Simulation summary

We ran transition-state theory on rev-vdW-DF2//r2SCAN+rVV10 on the reaction [C2H5S]* + Mo(CO)6 → [C2H5S]Mo(CO)5* + CO at a full inhibitor layer of ethanethiol (bound by EtSH → C2H5S* + ½ H2; 6.1 per nm²) on clean W(110) (10 Pa gas pressure, 1.48 nm² cell) (remark: not checked against measurements; from a constrained structure, not a true saddle; the final products' energy is unknown; with estimated vibrations) and found that its log10 of net reaction events per site per second at 150 °C, disregarding competing reactions is -55.2, its log10 of net reaction events per site per second at 250 °C, disregarding competing reactions is -45.2 and its log10 of net reaction events per site per second at 350 °C, disregarding competing reactions is -38.3.

We ran transition-state theory on ωB97M-V//r2SCAN+rVV10 on the reaction O-H* + MoO2Cl2 → O-MoOCl2(OH)* on amorphous InGaZnO4 with 6.9 OH/nm² (10 Pa gas pressure, 1.16 nm² cell) (remark: r2SCAN+rVV10 missed its lab check on sticking probabilities; a lower path may exist; one patch of a glass that a learned potential made; the adsorbed molecule has a nearly broken bond; the product can fall back, so it assumes a further step that takes 1 s; the slab has a lower form; with estimated vibrations) and found that its log10 of net reaction events per site per second at 150 °C, disregarding competing reactions is -3.3, its log10 of net reaction events per site per second at 250 °C, disregarding competing reactions is -2.2, its log10 of net reaction events per site per second at 350 °C, disregarding competing reactions is -1.6 and its log10 of net reaction events per site per second at 450 °C, disregarding competing reactions is -2.5.

When the reaction Ru(EtCp)2 → C14H17Ru* + H* (by C-H scission; Ru(EtCp)2 = bis(ethylcyclopentadienyl)ruthenium) at a full inhibitor layer of pentanenitrile (bound by BuCN → C5H8N* + ½ H2; 2.5 per nm²), less one molecule per cell, on clean Ru(0001) (10 Pa gas pressure, 1.57 nm² cell) is calculated with transition-state theory on optB88-vdW//r2SCAN+rVV10 (remark: not checked against measurements; assumes that the H is carried off; with estimated vibrations), the log10 of net reaction events per site per second at 150 °C, disregarding competing reactions is 2.0, the log10 of net reaction events per site per second at 250 °C, disregarding competing reactions is 2.4 and the log10 of net reaction events per site per second at 350 °C, disregarding competing reactions is 1.8.

When the reaction RuO4 → RuO3* + O* at a full inhibitor layer of 1-hexyne (bound by BuCCH → C6H9* + ½ H2; 6.1 per nm²), less one molecule per cell, on clean Cu(111) (10 Pa gas pressure, 1.48 nm² cell) is calculated with transition-state theory on rev-vdW-DF2//r2SCAN+rVV10 (remark: not checked against measurements; from a constrained structure, not a true saddle; the product can fall back, so it assumes a further step that takes 1 s; with estimated vibrations), the log10 of net reaction events per site per second at 150 °C, disregarding competing reactions is -4.9, the log10 of net reaction events per site per second at 250 °C, disregarding competing reactions is -3.8 and the log10 of net reaction events per site per second at 350 °C, disregarding competing reactions is -3.1.

When the reaction [C6H5N]H* + Hf(NEtMe)4 → [C6H5N]Hf(NEtMe)3* + HNEtMe (Hf(NEtMe)4 = tetrakis(ethylmethylamido)hafnium) at a full inhibitor layer of aniline (bound by aniline + OH* → C6H6N* + H2O; 4.2 per nm²), less one molecule per cell, on amorphous HfO2 with 6.7 OH/nm² (10 Pa gas pressure, 1.19 nm² cell) is calculated with transition-state theory on r2SCAN+rVV10 (remark: not checked against measurements; crowded by its periodic images; one patch of a glass that a learned potential made; with estimated vibrations), the log10 of net reaction events per site per second at 150 °C, disregarding competing reactions is -6.0, the log10 of net reaction events per site per second at 250 °C, disregarding competing reactions is -5.6 and the log10 of net reaction events per site per second at 350 °C, disregarding competing reactions is -5.3.

We ran transition-state theory on optB88-vdW//r2SCAN+rVV10 on the reaction Hf(NMe2)4 → HfC8H24N4(H2)* (in which the surface's O-H bond parts, with what it took from the surface in brackets; Hf(NMe2)4 = tetrakis(dimethylamido)hafnium) at a full inhibitor layer of bis(dimethylamino)dimethylsilane (bound by SiMe2(NMe2)2 + H* → SiC4H12N* + C2H7N; 3.1 per nm²), less one molecule per cell, on amorphous Ta2O5 with 4.7 OH per nm² (1.27 nm² cell, gas at 10 Pa) (remark: not checked against measurements; a lower path may exist; from a constrained structure, not a true saddle; one patch of a glass that a learned potential made; the slab has a lower form; with estimated vibrations) and found that its log10 of net reaction events per site per second at 150 °C, disregarding competing reactions is -5.7, its log10 of net reaction events per site per second at 250 °C, disregarding competing reactions is -5.9 and its log10 of net reaction events per site per second at 350 °C, disregarding competing reactions is -6.6.

When the reaction O-[C3H9Si]* + Ru(EtCp)2 → O-Ru(EtCp)* + [C3H9Si]EtCp (Ru(EtCp)2 = bis(ethylcyclopentadienyl)ruthenium) at a full inhibitor layer of (dimethylamino)trimethylsilane (bound by SiMe3(NMe2) + H* → SiC3H9* + C2H7N; 2.5 per nm²) on α-cristobalite SiO2(101) surface with a single-silanol density of 4.9 nm⁻² (10 Pa gas pressure, 1.63 nm² cell) is calculated with transition-state theory on rev-vdW-DF2//r2SCAN+rVV10 (remark: not checked against measurements; from a constrained structure, not a true saddle; the final products' energy is unknown; with estimated vibrations), the log10 of net reaction events per site per second at 150 °C, disregarding competing reactions is -59.7, the log10 of net reaction events per site per second at 250 °C, disregarding competing reactions is -48.9 and the log10 of net reaction events per site per second at 350 °C, disregarding competing reactions is -41.6.

We ran transition-state theory on ωB97M-V//r2SCAN+rVV10 on the reaction AlMe2(OiPr) → AlC5H13O(H)* (in which the surface's O-H bond parts, with what it took from the surface in brackets; AlMe2(OiPr) = isopropoxodimethylaluminium) on amorphous Al2O3 with 7.2 OH per nm² (1.11 nm² cell, gas at 10 Pa) (remark: r2SCAN+rVV10 missed its lab check on sticking probabilities; includes a surface proton's move; no saddle was found; one patch of a glass that a learned potential made; the product can fall back, so it assumes a further step that takes 1 s; the slab has a lower form) and found that its log10 of net reaction events per site per second at 150 °C, disregarding competing reactions is -1.0, its log10 of net reaction events per site per second at 250 °C, disregarding competing reactions is -0.7, its log10 of net reaction events per site per second at 350 °C, disregarding competing reactions is -0.5 and its log10 of net reaction events per site per second at 450 °C, disregarding competing reactions is -0.4.

We ran transition-state theory on optB88-vdW//r2SCAN+rVV10 on the reaction O-H* + Mo(NtBu)2(NMe2)2 → O-Mo(NtBu)2(NMe2)* + HNMe2 (Mo(NtBu)2(NMe2)2 = bis(tert-butylimido)bis(dimethylamido)molybdenum) on Cu2O(100) with 5.6 bridging OH per nm² (a model of copper's native oxide) (1.43 nm² cell, gas at 10 Pa) (remark: r2SCAN+rVV10 missed its lab check on sticking probabilities) and found that its log10 of net reaction events per site per second at 150 °C, disregarding competing reactions is 4.1, its log10 of net reaction events per site per second at 250 °C, disregarding competing reactions is 3.2, its log10 of net reaction events per site per second at 350 °C, disregarding competing reactions is 1.7 and its log10 of net reaction events per site per second at 450 °C, disregarding competing reactions is 0.7.

When the reaction MoO2Cl2 → MoO2Cl* + Cl* at a full inhibitor layer of hexamethyldisilazane (bound by SiMe3(NHSiMe3) → Si2C6H18N* + ½ H2; 1.7 per nm²), less one molecule per cell, on clean TiN(100) surface (10 Pa gas pressure, 1.78 nm² cell) is calculated with transition-state theory on r2SCAN+rVV10 (remark: not checked against measurements; its electronic state is in doubt; the product can fall back, so it assumes a further step that takes 1 s; with estimated vibrations), the log10 of net reaction events per site per second at 250 °C, disregarding competing reactions is -3.9, the log10 of net reaction events per site per second at 400 °C, disregarding competing reactions is -2.8 and the log10 of net reaction events per site per second at 550 °C, disregarding competing reactions is -2.1.

When the reaction [C4H12NSi]* + Ru(tmm)(CO)3 → [C4H12NSi]Ru(tmm)(CO)2* + CO (Ru(tmm)(CO)3 = tricarbonyl(trimethylenemethane)ruthenium) at a full inhibitor layer of bis(dimethylamino)dimethylsilane (bound by SiMe2(NMe2)2 + H* → SiC4H12N* + C2H7N; 2.0 per nm²), less one molecule per cell, on β-Si3N4(0001) with mixed OH/NH termination (6.0 and 6.0 groups per nm², respectively) (10 Pa gas pressure, 1.50 nm² cell) is calculated with transition-state theory on ωB97M-V//r2SCAN+rVV10 (remark: not checked against measurements; an unconfirmed saddle; the slab has a lower form; with estimated vibrations), the log10 of net reaction events per site per second at 150 °C, disregarding competing reactions is -21.0, the log10 of net reaction events per site per second at 250 °C, disregarding competing reactions is -17.2 and the log10 of net reaction events per site per second at 350 °C, disregarding competing reactions is -14.6.

We ran transition-state theory on optB88-vdW//r2SCAN+rVV10 on the reaction Hf(OtBu)4 → C16H35HfO4* + H* (by C-H scission; Hf(OtBu)4 = tetrakis(tert-butoxo)hafnium) on bare C54-TiSi2(001) (1.57 nm² cell, gas at 10 Pa) (remark: r2SCAN+rVV10 missed its lab check on sticking probabilities; assumes that the H is carried off; the slab has a lower form; with estimated vibrations) and found that its log10 of net reaction events per site per second at 150 °C, disregarding competing reactions is 3.2, its log10 of net reaction events per site per second at 250 °C, disregarding competing reactions is 4.0, its log10 of net reaction events per site per second at 350 °C, disregarding competing reactions is 4.0 and its log10 of net reaction events per site per second at 450 °C, disregarding competing reactions is 4.0.

When the reaction C4H4N* + H2 → pyrrole + H* at a full inhibitor layer of pyrrole (bound by pyrrole → C4H4N* + ½ H2; 4.6 per nm²) on clean Mo(110) (10 Pa gas pressure, 1.54 nm² cell) is calculated with transition-state theory on optB88-vdW//r2SCAN+rVV10 (remark: r2SCAN+rVV10 missed its lab check on layers' densities and losses; a higher saddle may lie on the way; the loss may only thin the layer), the log10 of net reaction events per site per second at 150 °C, disregarding competing reactions is -5.4, the log10 of net reaction events per site per second at 250 °C, disregarding competing reactions is -3.8, the log10 of net reaction events per site per second at 350 °C, disregarding competing reactions is -2.7 and the log10 of net reaction events per site per second at 450 °C, disregarding competing reactions is -1.9.

We ran transition-state theory on rev-vdW-DF2//r2SCAN+rVV10 on the reaction O-H* + Ti(NMe2)4 → O-Ti(NMe2)3* + HNMe2 (Ti(NMe2)4 = tetrakis(dimethylamido)titanium) at a full inhibitor layer of bis(dimethylamino)dimethylsilane (bound by SiMe2(NMe2)2 + H* → SiC4H12N* + C2H7N; 2.0 per nm²), less one molecule per cell, on amorphous TiO2 with 4.1 OH/nm² (10 Pa gas pressure, 1.46 nm² cell) (remark: not checked against measurements; an unconfirmed saddle; one patch of a glass that a learned potential made; with estimated vibrations) and found that its log10 of net reaction events per site per second at 150 °C, disregarding competing reactions is -2.9, its log10 of net reaction events per site per second at 250 °C, disregarding competing reactions is -3.7 and its log10 of net reaction events per site per second at 350 °C, disregarding competing reactions is -4.3.

When the reaction Si-H* + HfCp2Me2 → Si-Me* + HfH(C5H5)2Me (HfCp2Me2 = bis(cyclopentadienyl)dimethylhafnium) on dimerized Si(100)-(2×1) surface saturated with one H atom per dimer atom (10 Pa gas pressure, 1.18 nm² cell) is calculated with transition-state theory on HSE06-D3(BJ)//r2SCAN+rVV10 (remark: r2SCAN+rVV10 missed its lab check on sticking probabilities; with estimated vibrations), the log10 of net reaction events per site per second at 150 °C, disregarding competing reactions is -8.0, the log10 of net reaction events per site per second at 250 °C, disregarding competing reactions is -7.0, the log10 of net reaction events per site per second at 350 °C, disregarding competing reactions is -6.3 and the log10 of net reaction events per site per second at 450 °C, disregarding competing reactions is -5.8.

We ran transition-state theory on r2SCAN+rVV10 on the reaction O-H* + HfI4 → O-HfI3* + HI on hydroxylated monoclinic ZrO2(-111), with 4.5 bridging OH per nm² (1.33 nm² cell, gas at 10 Pa) (remark: this method missed its lab check on sticking probabilities; a lower path may exist; includes a rearrangement of the surface; other bonds change too) and found that its log10 of net reaction events per site per second at 150 °C, disregarding competing reactions is -2.4, its log10 of net reaction events per site per second at 250 °C, disregarding competing reactions is 1.0, its log10 of net reaction events per site per second at 350 °C, disregarding competing reactions is 3.2 and its log10 of net reaction events per site per second at 450 °C, disregarding competing reactions is 3.8.